Computed values

Ru6GeSi5 (Pmmm), neutral Ru vacancy (14-fold site), 24-atom cell, from the pure elements
functional: PET-OMat-S (machine-learned potential)
formation enthalpy: 2.09 eV

rubidium magnesium gold telluride RbMgAuTe₂ (No. 12), neutral Rb monovacancy, 30-atom host supercell, chemical potentials taken from the elemental phases
functional: r2SCAN meta-GGA
formation enthalpy: 3.24 eV